{"compound": "amorphous oxide of In and Ga in the atomic ratio 1:1", "system": "Ga atom (bonded to 4 O; 3.47 Å from the defect) at an O vacancy (charge +2; the missing O was bonded to 2 In and 1 Ga; nearest metals In at 2.2 Å, In at 2.2 Å, Ga at 2.3 Å, Ga at 3.5 Å and Ga at 3.5 Å)", "method": "r²SCAN", "remark": "not checked against measurements; a learned potential made the glass; without the cell's charged background, about 0.2 eV higher per unit of positive charge; with the core hole its sign may differ", "initial-state chemical shift of the Ga 1s binding energy from its mean in the defect-free film [eV]": 0.43, "change in the atom's initial-state Ga 1s binding energy on introducing the defect [eV]": 0.22}
{"compound": "decomposition of surface-bound H2 to 2 surface-bound hydrogen atoms on Ir(111) already carrying 16.5 Si per nm²", "system": "slab area 1.03 × 10⁻¹⁴ cm² per cell", "method": "RPBE//rev-vdW-DF2", "remark": "the surface itself rearranges; the layer has a lower arrangement that the search missed; the layer is metastable", "activation energy (Ea) relative to the adsorbed reactant state [eV]": 0.83}
{"compound": "cyclic adsorbate cyclo[C(CH2)CHCHCHCH] on a Rh(111) slab", "method": "optB88-vdW//rev-vdW-DF2", "remark": "the same calculation in rev-vdW-DF2 missed its lab check on binding energies", "free energy of adsorption with harmonic vibrational contributions at 200 °C and 10 Pa [eV]": -2.12, "free energy of adsorption with harmonic vibrational contributions at 300 °C and 10 Pa [eV]": -1.82, "free energy of adsorption with harmonic vibrational contributions at 400 °C and 10 Pa [eV]": -1.53}
{"compound": "InGaZnO4 (amorphous, low density, 5.53 g/cm³)", "system": "Ga atom (neighbours O at 1.83, 1.83, 1.85 and 1.88 Å; nearest metal Zn at 3.06 Å; 3.59 Å from the defect) at interstitial H (charge 0; as H on metal; nearest metals Zn at 1.7 Å, Zn at 1.8 Å, Ga at 3.1 Å, Zn at 3.4 Å and Ga at 3.6 Å)", "method": "LAK on r2SCAN geometries", "remark": "a learned potential made the glass; the structure isn't a minimum in HSE06; the isotropic part lacks core polarization; this form is never the stable one in HSE06", "⁶⁹Ga isotropic HFC constant [MHz]": -60.6, "principal value of A(⁶⁹Ga) with the smallest magnitude [MHz]": -59.6, "⁶⁹Ga hyperfine tensor eigenvalue of second-largest magnitude [MHz]": -60.5, "largest-magnitude principal value of the ⁶⁹Ga hyperfine tensor [MHz]": -61.7}
{"compound": "Zr3O", "space_group": "R-3c", "method": "RPBE//rev-vdW-DF2", "remark": "not checked against measurements", "enthalpy of formation at 298 K from solid Zr and O2 gas at 1 bar (harmonic approximation) [eV atom⁻¹]": -1.286}
{"compound": "reaction Ru(C2H5)Cp(CO)2* → Ru(C2H4)Cp(CO)2* + H* on Ru(0001) precovered with 3.8 NH per nm²", "system": "slab area 1.59 × 10⁻¹⁴ cm² per cell", "method": "rev-vdW-DF2", "remark": "this method missed its lab check on clean surfaces' barriers", "activation energy (Ea) relative to the adsorbed reactant state [eV]": 0.92, "saddle-point energy with respect to the gaseous reactant [eV]": -1.42, "transition-state destabilisation relative to the clean surface, both energies referenced to the gas (positive = less stable) [eV]": 0.69}
{"compound": "CoCp(CO)2 adsorbed on TiN(111), with a full layer of O in the places of the next N", "system": "associative (non-dissociative) adsorption at 1.08 nm⁻²", "method": "r2SCAN+rVV10", "remark": "an idealized termination", "Bader net charge on the adsorbed molecule or its fragments [e]": 0.13, "ΔWF on adsorption [eV]": -0.88}
{"compound": "gas-phase ligand exchange SiCl4 + SiH2Cl2 → SiHCl3 + SiHCl3", "method": "transition-state theory with Eckart tunneling on PBE0-D3(BJ)//ωB97X-D3(BJ)", "remark": "not checked against measurements", "log₁₀ of the second-order rate constant (cm³ molecule⁻¹ s⁻¹) in the infinite-pressure limit at 100 °C": -38.2, "log₁₀ of the second-order rate constant (cm³ molecule⁻¹ s⁻¹) in the infinite-pressure limit at 200 °C": -33.2, "log₁₀ of the second-order rate constant (cm³ molecule⁻¹ s⁻¹) in the infinite-pressure limit at 300 °C": -30.0, "log₁₀ of the second-order rate constant (cm³ molecule⁻¹ s⁻¹) in the infinite-pressure limit at 400 °C": -27.7}
{"compound": "w-ZnO with 4.17% In and 2.08% compensating vacancies on the cation sublattice", "system": "relaxed lattice parameters and positions (zero stress), one Zn45In2O48 SQS, no configurational averaging", "method": "r2SCAN+rVV10", "mean BEC of Zn perpendicular to c [e]": 2.09, "mean Z*33 of Zn (3 ∥ c) [e]": 2.13, "mean BEC of In perpendicular to c [e]": 2.90, "mean Z*33 of In (3 ∥ c) [e]": 3.24, "mean BEC of O perpendicular to c [e]": -2.08, "mean Z*33 of O (3 ∥ c) [e]": -2.14}
{"compound": "gaseous LaF2", "system": "name: lanthanum difluoride", "method": "ωB97M-V//ωB97X-D3(BJ)", "first vertical ionization energy [eV]": 5.71, "adiabatic ionization energy (AIE) [eV]": 5.55}
{"compound": "Langmuir–Hinshelwood step MoCl* + H* → Mo* + HCl* on Si-terminated Mo3Si(110)", "method": "RPBE//rev-vdW-DF2", "remark": "this method puts whole depositions too far uphill", "reaction energy at infinite separation of the adsorbed species [eV]": 1.79}
{"compound": "one added water molecule (whole or as two hydroxyls) in amorphous Ga-Zn oxide (Ga:Zn = 1:1)", "system": "at a site beside a void where it rests at charge 0 as two hydroxyls, with O bonded to Zn at 1.96 Å, Zn at 2.02 Å, Zn at 2.14 Å, and O bonded to Zn at 1.95 Å, Zn at 1.99 Å, Zn at 2.35 Å", "method": "HSE06 (relaxed in HSE06)", "remark": "a learned potential made the glass; not checked against measurements, and a related check on crystals missed; one site in one model", "E(2 OH) − E(intact molecule) [eV]": -0.13}
{"compound": "step H2O* + I* → HI* + OH* on NiSi2(111) with Si termination", "method": "harmonic transition-state theory on optB88-vdW//rev-vdW-DF2", "remark": "the same calculation in rev-vdW-DF2 missed its lab check on barriers; no saddle was found on the path", "log10(k_rev/s⁻¹) at 300 °C, per site at unit coverages": 12.7}
{"compound": "Si", "system": "interstitial carbon atom, charge -1, spin 1/2, about Cs symmetry, nucleus: Si with 4 Si at 2.36 to 2.44 Å, 5.72 Å from the atom with the most spin", "method": "HSE", "remark": "the isotropic part lacks core polarization", "isotropic part of the ²⁹Si hyperfine tensor [MHz]": -74.0, "axial spin-dipolar term b of the ²⁹Si A-tensor (A∥ = a_iso + 2b) [MHz]": -3.83}
{"compound": "the transition state of the gas-phase abstraction Rh(acac)3 + H → Rh(CH3C(O)CHC(CH2)O)(acac)2 + H2", "system": "doublet path; acac: acetylacetonate", "method": "ωB97X-D3(BJ)", "C···H separation in the bond undergoing cleavage [Å]": 1.32, "order of the breaking carbon-hydrogen bond from Mayer analysis": 0.51, "H–H distance of the bond being formed [Å]": 0.96, "MBO(H–H) for the bond being formed": 0.48}
{"compound": "SiO2 on Si(111)", "system": "Si dangling bond (backed by three Si, a centre of the Pb family) near the interface, in the silicon, 0.9 Å away from interface 2", "method": "HSE", "remark": "one site in one model; shallow levels aren't counted", "equilibrium trap charge state with EF at Ev of Si [e]": 1, "stable charge state with the Fermi level at the conduction band minimum of Si [e]": -1}